[DFT-HSE06] monoclinic ZrO2 in No. 14, Cl–Y defect pair (Cl_{O}–Y_{Zr}), charge -1, spin 1/2, on the O site with 3 Zr at a mean 2.09 Å, about C1 symmetry, nucleus: O with 4 Zr at 2.15 to 2.29 Å, 3.76 Å from the atom with the most spin: isotropic hyperfine interaction with the oxygen-17 nucleus = -0.72 MHz, uniaxial hyperfine constant b of the oxygen-17 nucleus (A∥ = a + 2b) = -2.34 MHz, eQV_zz/h at the ¹⁷O nucleus = -0.48 MHz, η_EFG = 0.75, spin-up minus spin-down electron count in the atom's Voronoi cell = 0.023 electrons, Np↑ − Np↓ in the atom's PAW sphere = 0.008 electrons
[PBEsol on HSE06 geometries] monoclinic HfO2 in P21/c, Nb on Hf's site next to Si on Hf's site, charge -1, spin 1, about C1 symmetry, nucleus: O with 2 Hf at 2.01 to 2.07 Å and 1 Nb at 2.15 Å, 2.15 Å from the atom with the most spin: isotropic hyperfine interaction with the oxygen-17 nucleus = 2.73 MHz, uniaxial hyperfine constant b of the oxygen-17 nucleus (A∥ = a + 2b) = -1.83 MHz, eQV_zz/h at the ¹⁷O nucleus = -1.64 MHz, spin-up minus spin-down electron count in the atom's Voronoi cell = 0.074 electrons
[DFT-HSE06] alpha-quartz SiO2, Sn–Sn defect pair (Sn_{Si}–Sn_{Si}), charge -1, spin 1/2, about C1 symmetry, nucleus: O with 1 Si at 1.59 Å and 1 Sn at 1.95 Å, 3.35 Å from the atom with the most spin (remark: a lower, rearranged state exists): isotropic hyperfine interaction with the oxygen-17 nucleus = -19.7 MHz, uniaxial hyperfine constant b of the oxygen-17 nucleus (A∥ = a + 2b) = -4.27 MHz, eQV_zz/h at the ¹⁷O nucleus = -5.02 MHz, η_EFG = 0.62, spin-up minus spin-down electron count in the atom's Voronoi cell = 0.026 electrons, spin-up minus spin-down s occupation in the atom's PAW sphere = 0.002 electrons
[PBEsol on HSE06 geometries] Hf1 O4 Zr1 in No. 7, W–Y defect pair (W_{Hf}–Y_{Zr}), polar orthorhombic phase, Hf and Zr in alternate (001) planes, charge -1, spin 1, about C1 symmetry, nucleus: O with 1 W at 2.10 Å, 2 Zr at 2.15 to 2.30 Å and 1 Hf at 2.22 Å, 2.1 Å from the atom with the most spin: isotropic hyperfine interaction with the oxygen-17 nucleus = 1.76 MHz, uniaxial hyperfine constant b of the oxygen-17 nucleus (A∥ = a + 2b) = 1.73 MHz, spin-up minus spin-down electron count in the atom's Voronoi cell = 0.063 electrons
[PBEsol on HSE06 geometries] alpha-Al2O3 in R-3c, Ca on Al's site next to interstitial H, charge +1, spin 1/2, about C1 symmetry, nucleus: O with 4 Al at 1.86 to 1.99 Å, 2.58 Å from the atom with the most spin: isotropic hyperfine interaction with the oxygen-17 nucleus = -2.87 MHz, uniaxial hyperfine constant b of the oxygen-17 nucleus (A∥ = a + 2b) = -8.25 MHz, eQV_zz/h at the ¹⁷O nucleus = 1.72 MHz, spin-up minus spin-down electron count in the atom's Voronoi cell = 0.050 electrons
[r²SCAN on HSE06 geometries] β-Ga2O3, Fe–In defect pair (Fe_{Ga}–In_{Ga}), charge +1, spin 2, on the Ga site with 6 O at a mean 2.00 Å and the Ga site with 6 O at a mean 2.00 Å, about C1 symmetry, nucleus: O with 1 Fe at 1.82 Å, 1 Ga at 1.89 Å and 1 In at 2.17 Å, 1.82 Å from the atom with the most spin (remark: the ground state is unsure; in a test radical the isotropic part was over 25% off the all-electron value): isotropic hyperfine interaction with the oxygen-17 nucleus = -8.69 MHz, uniaxial hyperfine constant b of the oxygen-17 nucleus (A∥ = a + 2b) = 3.89 MHz
[DD-PBE0 on HSE06 geometries] HfSiO4 in I41/amd, P on Si's site next to interstitial H, charge -1, spin 1/2, about C1 symmetry, nucleus: O with 1 P at 1.73 Å and 2 Hf at 2.09 to 2.12 Å, 1.73 Å from the atom with the most spin (remark: this charge is never the stable one): isotropic hyperfine interaction with the oxygen-17 nucleus = -75.2 MHz, uniaxial hyperfine constant b of the oxygen-17 nucleus (A∥ = a + 2b) = -13.3 MHz, spin-up minus spin-down electron count in the atom's Voronoi cell = 0.091 electrons
[PBEsol on HSE06 geometries] cubic Y2O3 in Ia-3, Sc on Y's site, charge +1, spin 1/2, on the Y site with 6 O at a mean 2.28 Å, about C1 symmetry, nucleus: O with 4 Y at 2.23 to 2.35 Å, 2.98 Å from the atom with the most spin: isotropic hyperfine interaction with the oxygen-17 nucleus = -2.09 MHz, uniaxial hyperfine constant b of the oxygen-17 nucleus (A∥ = a + 2b) = -7.58 MHz, eQV_zz/h at the ¹⁷O nucleus = -0.89 MHz, spin-up minus spin-down electron count in the atom's Voronoi cell = 0.050 electrons